* germanium monosulfide (P6₃/mmc): optB88-vdW calculated band gap 0.00 eV; vs observed: GeS (B16, Pnma): band gap = 1.77 eV
* InNa₅Se₂S₂ (P2₁): PBE0@PBE calculated band gap 3.37 eV
* Zr₃STe₅ (P3m1): optB86b-vdW calculated band gap 0.00 eV
* rock-salt tin antimonide (Fm3̄m), uniaxial strain ∥ [111]: -1%: r²SCAN calculated band gap 0.00 eV; vs observed: unstrained SnSb (phase not stated): band gap = 0 eV (a metal, no gap)